First-principles data

With HSE06, we obtain for the (100) surface of HfTi2O in Cmmm (9.2 Å film) an E_vac − E_F of 4.0 eV.

Calculations on Zr5RuFe4(110) surface in P4/mmm (film 8.9 angstroms in thickness) with HSE06 (remark: doubtful) yield an E_vac − E_F of 4.1 eV.

Calculations on V4N3(100) surface in I4/mmm (film 10.1 angstroms in thickness) with PBEsol yield an E_vac − E_F of 3.6 eV.

With LDA, we obtain for high-pressure orthorhombic iron tetraphosphide(001) surface (film 10.9 angstroms in thickness) an E_vac − E_F of 5.5 eV.

Calculations on MoRh2Zn(110) surface in P4/mmm (film 7.9 angstroms in thickness) with r2SCAN yield an E_vac − E_F of 4.7 eV.

Calculations on BaCaNi(010) surface in P2_1/m (film 4.2 angstroms in thickness) with r2SCAN yield an E_vac − E_F of 2.5 eV.

With r2SCAN+SOC, we obtain for the (110) surface of Sr3CaZn2 in P4mm (5.4 Å film) an E_vac − E_F of 2.7 eV.

Calculations on PdNi2Si4(10-11) surface in R-3m (film 12.6 angstroms in thickness) with vdW-DF-cx yield an E_vac − E_F of 4.8 eV.

Calculations on BeSnSb2(110) surface in I-42d (film 10.7 angstroms in thickness) with rev-vdW-DF2 (remark: doubtful) yield an E_vac − E_F of 4.7 eV.

With rev-vdW-DF2, we obtain for Pd5Au7(100) surface in C2/m (film 12.8 angstroms in thickness) an E_vac − E_F of 5.5 eV.

Calculations on the (11-20) surface of TiVMo2N4 in P3m1 (7.0 Å film) with r2SCAN yield an E_vac − E_F of 3.8 eV.

With r2SCAN+D3(BJ)-ATM, we obtain for CaCuSn(100) surface in P4/nmm (film 11.1 angstroms in thickness) an E_vac − E_F of 3.6 eV.